DFT results

LiVSe<sub>2</sub> (space group R3m), point defect Mg<sub>V</sub>, 1 out of 7; PBEsol+DMFT; maximum dynamically screened moment of a d shell in the paramagnetic state: 1.359 μ_B; largest instantaneous d-shell moment m<sub>inst</sub>: 2.212 μ_B
TiAg<sub>2</sub>F<sub>8</sub> (space group P-3m1); BLYP; average volume per atom: 15.3 Å^3/atom
Y<sub>3</sub>RhNi (space group P2<sub>1</sub>/m); PET-OMat-S (machine-learned potential); Hill shear modulus: 18.92 GPa; aggregate Young's modulus Y (VRH): 52.03 GPa; polycrystalline Poisson's ratio ν (Hill average): 0.375; polycrystalline longitudinal elastic wave velocity v<sub>l</sub>: 3.916 km/s; shear sound speed (polycrystalline): 1.752 km/s; θ<sub>D</sub> from the mean sound velocity: 206.7 K
RhPd<sub>5</sub> (space group P4/mmm), (101) face, film thickness 10.6 Å; MS-B86bl; electron work function: 4.61 eV
LaScV<sub>2</sub>O<sub>8</sub> (space group I-4m2); PBEsol; bulk modulus: 127 GPa
Co3IrAlGa3 (space group Pmmm); PET-OMat-S (machine-learned potential); Hill shear modulus: 66.81 GPa; aggregate Young's modulus Y (VRH): 178.5 GPa; highest zone-center phonon frequency of the computed cell: 320.0 cm^-1; energy relative to the composition-weighted average of Co<sub>3</sub>IrAl<sub>4</sub> and Co<sub>3</sub>IrGa<sub>4</sub> in their Pmmm forms: 14.12 meV per atom; polycrystalline Poisson's ratio ν (Hill average): 0.336; polycrystalline longitudinal elastic wave velocity v<sub>l</sub>: 5.199 km/s
Hf<sub>3</sub>TiS<sub>4</sub>Se<sub>4</sub> (space group Cm), two-dimensional structure, 1-layer; HSE03; conduction band minimum below the vacuum level: 5.21 eV
Rh<sub>2</sub>In<sub>2</sub>Sn, slab model of the (10-10) surface, around 8 Å in thickness, indices relative to the ordered structure's axes; r2SCAN; electron work function: 4.50 eV
Y<sub>2</sub>Sc<sub>5</sub>InN<sub>8</sub> (space group C2/m), neutral point defect V<sub>N</sub> (next to 3 Sc and 3 Y), simulation box of 32 atoms; HSE06; calculated largest energy gap near the Fermi level: 1.057 eV; calculated electronic gap between occupied and empty levels: 0.000 eV
Mg<sub>2</sub>CdZnO<sub>4</sub> (space group P3m1), (11-20) face, film thickness 5.0 Å; HSEsol; conduction band minimum below the vacuum level: 3.34 eV
In<sub>2</sub>Si<sub>2</sub>Te<sub>5</sub>S, two-dimensional structure; r2SCAN; calculated bandgap: 1.10 eV
Ca<sub>2</sub>PdCuP<sub>2</sub> (space group P-6m2); HSE06 (remark: doubtful); electronic density of states near the Fermi level (within about 0.4 eV): 0.178 states/eV per atom
YTaGe (space group P4/nmm); SevenNet-0 (machine-learned potential); formation energy per atom: -0.60 eV per atom
Hf<sub>2</sub>As (space group P-62m), (10-10) face, film thickness 18.7 Å; HSE12; electron work function: 3.97 eV
wolframite-type ferrous molybdate, (001) face, film thickness 4.9 Å; HISS; magnetization M: 0.67 μB/atom
MgZn2Te3 (space group C2221), (110) surface, 5.9 Å film; r2SCAN; conduction band minimum below the vacuum level: 3.43 eV
HPb<sub>2</sub>PF<sub>10</sub> (space group P-1), point defect Sb<sub>Pb</sub>, 1 out of 4; r2SCAN+rVV10; substitution energy: 2.91 eV
K2PtCl6-type rubidium hexachlorohafnate, neutral point defect Hf<sub>i</sub>, simulation box of 36 atoms; WC (remark: doubtful: the moment doesn't fit the electron count, so bands are partly filled on this k-mesh); total spin moment per cell: 0.503 μ_B; maximum local spin moment: 0.257 μ_B
RhSbO<sub>4</sub> (space group I4<sub>1</sub>md), neutral point defect H<sub>i</sub>, simulation box of 24 atoms; MS-PBEl; calculated largest energy gap near the Fermi level: 0.370 eV; calculated electronic gap between occupied and empty levels: 0.000 eV
InGa<sub>2</sub>AlO<sub>6</sub> (space group R-3); PBEsol; bulk modulus: 177 GPa
L12 CoPt<sub>3</sub>, point defect Ga<sub>Pt</sub>, 1 out of 24; PBEsol+DMFT; maximum dynamically screened moment of a d shell in the paramagnetic state: 1.637 μ_B; largest instantaneous d-shell moment m<sub>inst</sub>: 1.923 μ_B
La<sub>4</sub>CoNi<sub>3</sub>O<sub>10</sub> (space group P-1); HSE06; D<sub>calc</sub>: 6.867 g/cc; nearest-neighbor distance averaged over all atoms: 1.994 Å; unit cell dimension a: 5.544 Å; lattice parameter b: 5.545 Å; cell parameter along the c axis: 7.514 Å; average bond length from Ni to its 4 closest atoms: 1.976 Å
α-titanium(II) oxide; optB86b-vdW; calculated bandgap: 0.00 eV
Mo<sub>3</sub>VSe<sub>4</sub>Te<sub>4</sub> (space group P3m1); PBEsol+DMFT; maximum dynamically screened moment of a d shell in the paramagnetic state: 0.703 μ_B; largest instantaneous d-shell moment m<sub>inst</sub>: 1.948 μ_B